Computed values

* VRh8, (100)-cut slab, about 8 Å thick ({110} on the underlying cubic axes): HSE06 hybrid DFT density of states within about 0.2 eV of the Fermi level 0.768 states/eV per atom
* Pd6Zn2B, (111) film, about 9 Å thick (on the ordered crystal's own axes), with Pt for the outermost Pd: DFT (PBEsol) (remark: doubtful) density of states within about 0.2 eV of the Fermi level 0.545 states/eV per atom
* Sc3PdAg2 (P4/mmm, no. 123): r²SCAN-L density of states within about 0.2 eV of the Fermi level 0.805 states/eV per atom
* ScIrGa (Pnma), (100) surface, 12.6 Å film: HISS density of states within about 0.2 eV of the Fermi level 0.486 states/eV per atom
* Sc3As2S, (10-10) film, about 10 Å thick ({211} on the underlying cubic axes), with Er for the outermost Sc: DFT (PBEsol) density of states within about 0.2 eV of the Fermi level 1.276 states/eV per atom, spin polarisation near the Fermi level -58.93 %, largest spin moment on one atom 2.361 μB
* Co3Ni2 (R-3m, no. 166): DFT (PBEsol) density of states within about 0.2 eV of the Fermi level 1.121 states/eV per atom, spin polarisation near the Fermi level -72.06 %, largest spin moment on one atom 1.669 μB
* ordered CuS0.5Te0.5(110) surface (I-42d, no. 122), 7.7 Å film: WC density of states within about 0.2 eV of the Fermi level 0.515 states/eV per atom
* Pd6Ge2As(10-10) surface (P-62m, no. 189), 11.9 Å film: HSE06 hybrid DFT density of states within about 0.2 eV of the Fermi level 0.210 states/eV per atom
* Ta2NbGe2 (P4/mbm), (100) surface, 6.8 Å film: WC density of states within about 0.2 eV of the Fermi level 0.927 states/eV per atom
* Mn2Ni4Zn3 (C2/m), (100) surface, 11.2 Å film: DFT (PBEsol) density of states within about 0.2 eV of the Fermi level 0.548 states/eV per atom, spin polarisation near the Fermi level -5.19 %, largest spin moment on one atom 3.742 μB
* ScTa4Fe5 (P4/mmm, no. 123): DFT (PBEsol) density of states within about 0.2 eV of the Fermi level 0.729 states/eV per atom, spin polarisation near the Fermi level 67.26 %, largest spin moment on one atom 1.130 μB
* BaSrIn(110) surface (F-43m, no. 216), 14.4 Å film: HSE06 hybrid DFT density of states within about 0.2 eV of the Fermi level 1.337 states/eV per atom